Simulation summary

BaMgTe2 [P4/mmm] by r2SCAN (remark: doubtful: the gap is so narrow that the bands may be inverted) => mean electron mass 0.20 m_e
K4Ta3NbO12 [Im-3m], -2% isotropic strain within the (111) plane by HSE12 => calculated smallest direct gap 3.801 eV